Formula  System  Method  Remark  Highest-frequency H vibrational mode (harmonic) [cm⁻¹]  Bader atomic charge of H [e]
interstitial H in amorphous Sn-Zn oxide (Sn:Zn = 1:1)  charge -1, with H bonded to Sn at 1.73 Å, and 2.50 Å from the nearest O  r²SCAN  a learned potential made the glass; this method's wavenumbers just missed their lab check  1839  -0.38
interstitial H in non-crystalline Ga-Sn oxide of metal ratio Ga:Sn = 1:1  charge -1, with H bonded to Sn at 1.72 Å, and 2.19 Å from the nearest O  r²SCAN  a learned potential made the glass; this method's wavenumbers just missed their lab check  1869  -0.37
single H trapped at an O vacancy in amorphous In–Nb–O with an In:Nb cation ratio of 5:1  charge +1, with H bonded to In at 1.73 Å, In at 2.36 Å, and 2.60 Å from the nearest O  r²SCAN  a learned potential made the glass; this method's wavenumbers just missed their lab check  1708  -0.36
interstitial H in non-crystalline In-Ge oxide of metal ratio In:Ge = 5:1  charge -1, with H bonded to In at 1.81 Å, In at 2.24 Å, and 2.45 Å from the nearest O  r²SCAN  a learned potential made the glass; this method's wavenumbers just missed their lab check  1422  -0.43